Interstitial oxygen in HfSi2 in Cmcm was studied in RPBE + defect scattering theory (remark: not checked against measurements), where its Δρ_0,avg/c in the dilute limit equals 31.9 μΩ cm per at.%.

Within GGA-PBEsol, O at the fcc Cu Σ13 (320)[001] symmetric tilt boundary (solute coverage of one atom per 0.69 nm²) (remark: only its sign in r2SCAN was checked against measurements) is found to have a Rice-Wang strengthening energy per solute atom (positive = strengthening, negative = embrittling), solute left at its as-cleaved site of -0.68 eV.

a slab model of the orthorhombic Pca21 HfO2 (010) surface (free-standing, 4 cation layers) (polar axis along c, clean surfaces) was studied in r2SCAN+rVV10 (remark: not checked against measurements; it may have no barrier to the lower form; only metastable), where its mean cation q_Bader (cation layer 1 from the surface, two-face average) equals 2.57 e and its mean cation q_Bader (cation layer 2 from the surface, two-face average) equals 2.65 e.

Within transition-state theory on CCSD(T)//PBE0-D3(BJ) with Lindemann falloff, the gas-phase reaction Si(CH3)3(N(C(CH3)(NCH3))(CH3)) → HMe-amd + Si(CH2)(CH3)2 (HMe-amd: N,N'-dimethylacetamidine) (remark: the same calculation in ωB97M-V missed its lab check on main-group rates) is found to have a base-10 logarithm of the reaction rate constant in s⁻¹ at 300 °C in N2 at 100 Pa of -11.7.